With r²SCAN+rVV10, we obtain for MnSn4Se5 (space group I4, tetragonal) a calculated least direct gap of 0.58 eV and a calculated band gap with spin-orbit coupling of 0.43 eV. With DFT-r2SCAN, we obtain for FePd6Cu (space group P4/mmm, tetragonal) an absorption of a small sphere in water (400 to 700 nm) of 14 μm²/μm³ and an absorption of a small sphere in water (700 to 1350 nm) of 3.2 μm²/μm³. Calculations on Ba3Zn2In (space group P4/mmm) with DFT-r2SCAN yield an electrons per atom (filled shells, Ba 5p) of 6.0, a band centre from the Fermi level (filled shells, Ba 5p) of -14.11 eV, an electrons per atom (filled shells, Zn 3d) of 10, a band centre from the Fermi level (filled shells, Zn 3d) of -7.28 eV, an electrons per atom (filled shells, In 5s) of 1.7 and a band centre from the Fermi level (filled shells, In 5s) of -4.95 eV. Calculations on ScNi2Zn (space group I4/mmm, tetragonal) with DFT-r2SCAN yield an interband ε2 (0.5 eV) of 18, an interband ε2 (0.75 eV) of 19, an interband ε2 (1 eV) of 29, an interband ε2 (1.25 eV) of 17, an interband ε2 (1.5 eV) of 12 and an interband ε2 (2 eV) of 12. With r²SCAN shifted to the HSE06 gap, we obtain for Al11O15N (space group P1) a refractive index at 589 nm (at 36° from a) of 1.72, a refractive index at 589 nm (at 27° from b) of 1.73 and a refractive index at 589 nm (at 40° from c) of 1.73. With DFT-r2SCAN, we obtain for GaMo4S8 (space group R3m) an electrons per atom (filled shells, Ga 4s) of 1.0, a band centre from the valence band top (filled shells, Ga 4s) of -8.50 eV, an electrons per atom (filled shells, Ga 4p) of 1.7, an electrons per atom (filled shells, Mo 4d) of 5.1, a band centre from the valence band top (filled shells, Mo 4d) of -2.88 eV and an electrons per atom (filled shells, S 3p) of 4.4. Calculations on Ca2PtAl3 (space group R-3m, rhombohedral) with DFT-r2SCAN yield an interband ε2 (3 eV) of 5.0 and an interband ε2 (5 eV) of 6.8. Calculations on Ti2NiRhSb2 (space group R3m, rhombohedral) with DFT-r2SCAN yield a plasma frequency of 1.08 eV, a rms Fermi velocity of 1.23 ×10⁵ m/s, a resistivity times mean free path of 57.0 ×10⁻¹⁶ Ω m², a lowest plasma frequency of 0.50 eV, a highest plasma frequency of 1.28 eV and a resistivity times mean free path along best axis of 42.2 ×10⁻¹⁶ Ω m². Calculations on Cr5Rh6Sn (space group Immm) with DFT-r2SCAN yield a net moment of 0.00 μB/atom. With DFT-r2SCAN, we obtain for Li2CaIn (space group Fm-3m, cubic) a unscreened plasma energy of free electrons of 4.18 eV, a lowest plasmon of 10.80 eV, a sunlight absorbed by an opaque piece of 51 %, a daylight through a 10 nm film of 30 % and a mean interband ε2 from 800 to 2500 nm of 9.0. With DFT-r2SCAN, we obtain for YAu4Ga (space group P2/m, monoclinic) an interband ε2 (0.5 eV) of 72, an interband ε2 (0.75 eV) of 66, an interband ε2 (1 eV) of 61, an interband ε2 (1.25 eV) of 45, an interband ε2 (1.5 eV) of 28 and an interband ε2 (2 eV) of 17. Calculations on Na3BiSc2Te6 (space group C2/m, monoclinic) with r²SCAN+rVV10 yield a mean Bader basin volume (Na) of 10.1 Å³, a mean Bader basin volume (Bi) of 25.2 Å³, a mean Bader basin volume (Sc) of 12.1 Å³ and a mean Bader basin volume (Te) of 46.3 Å³.